DFT results

SevenNet-l3i5 (machine-learned potential) run on GeSi2N4 in Cc, neutral Vac(N) (site 4 of 4), pure-element reservoirs, 28-atom supercell finished: E_form = 5.2 eV
LDA run on Sn3SiO8 in Cmmm, neutral O interstitial, 24-atom cell, from the pure elements (remark: doubtful: it includes the strain energy of another functional's geometry) finished: E_form = 1.5 eV
r²SCAN+D3(BJ)-ATM run on ZnSnAsP in Cc, neutral P-on-Sn antisite, 32-atom cell, from the pure elements (remark: doubtful: it includes the strain energy of another functional's geometry) finished: E_form = 1.6 eV
PBE+D3(BJ) run on ordered Sn0.5Si0.5S2 in P-4m2, neutral Si(S) (next to 2 Si), pure-element reservoirs, 24-atom supercell finished: E_form = 2.7 eV
PBE run on ReWO6 in P4/mmm, neutral Vac(Re), pure-element reservoirs, 32-atom supercell finished: E_form = 12.5 eV
r2SCAN run on Al2Ga3InN6 in P3m1, neutral Vac(N) (site 4 of 6), pure-element reservoirs, 36-atom supercell (remark: doubtful: it includes the strain energy of another functional's geometry) finished: E_form = 4.6 eV
PET-OMat-S (machine-learned potential) run on Lu2MnS4 in Fd-3m, neutral Lu vacancy, 28-atom cell, from the pure elements finished: E_form = 7.9 eV
PBE+D3(BJ) run on Pt3TiSSe7 in Pm, neutral Vac(Se) (site 6 of 7), pure-element reservoirs, 24-atom supercell finished: E_form = 2.0 eV